First-principles data

Within r²SCAN, InTaSe2 [P-6m2] is found to have a bulk modulus of 49 GPa. Hf2FeRu [P4/mmm] was studied in r²SCAN, where its bulk modulus equals 183 GPa.